At the r2SCAN+rVV10 level, PbSe3 [Pnma] shows an average Bader volume of Pb of 25.6 Å3 and an average Bader volume of Se of 29.4 Å3.
According to r²SCAN, orthorhombic Ag9La2Mg3 [No. 21] has an average Bader volume of La of 22.7 Å3, an average Bader volume of Mg of 6.9 Å3 and an average Bader volume of Ag of 24.7 Å3.
At the r²SCAN level, rhombohedral Au12Ca2Cu5 [No. 166] shows an average Bader volume of Ca of 14.2 Å3, an average Bader volume of Cu of 12.2 Å3 and an average Bader volume of Au of 20.8 Å3.
At the r2SCAN+rVV10 level, KPtPaSe3 [Cmcm] shows an average Bader volume of K of 20.2 Å3, an average Bader volume of Pt of 22.7 Å3, an average Bader volume of Pa of 19.4 Å3 and an average Bader volume of Se of 29.9 Å3.
At the r²SCAN level, tetragonal Ga4La2PtRh3 [No. 115] shows an average Bader volume of La of 21.1 Å3, an average Bader volume of Rh of 21.6 Å3, an average Bader volume of Pt of 22.7 Å3 and an average Bader volume of Ga of 14.9 Å3.
According to r²SCAN, monoclinic AsP3S2Y6 [No. 12] has an average Bader volume of Y of 15.2 Å3, an average Bader volume of As of 32.3 Å3, an average Bader volume of P of 30.4 Å3 and an average Bader volume of S of 28.6 Å3.
According to r2SCAN+rVV10, K2BiGaI6 [R3] has an average Bader volume of K of 23.6 Å3, an average Bader volume of Bi of 24.7 Å3, an average Bader volume of Ga of 22.5 Å3 and an average Bader volume of I of 54.0 Å3.
According to r²SCAN, rhombohedral F4La2S [No. 166] has an average Bader volume of La of 18.0 Å3, an average Bader volume of S of 29.1 Å3 and an average Bader volume of F of 12.1 Å3.
According to r2SCAN+U+rVV10, trigonal Br6Cs2NiRb [No. 164] has an average Bader volume of Cs of 37.0 Å3, an average Bader volume of Rb of 28.1 Å3, an average Bader volume of Ni of 11.0 Å3 and an average Bader volume of Br of 36.9 Å3.
According to r²SCAN, tetragonal AgCaCoGe [No. 129] has an average Bader volume of Ca of 14.2 Å3, an average Bader volume of Co of 13.8 Å3, an average Bader volume of Ag of 26.1 Å3 and an average Bader volume of Ge of 23.6 Å3.
According to r²SCAN, monoclinic CoIr5V6 [No. 12] has an average Bader volume of V of 9.2 Å3, an average Bader volume of Co of 12.8 Å3 and an average Bader volume of Ir of 18.6 Å3.
At the r²SCAN level, TiRh3Al2 [P4/mmm] shows an average Bader volume of Ti of 8.9 Å3, an average Bader volume of Rh of 20.9 Å3 and an average Bader volume of Al of 5.7 Å3.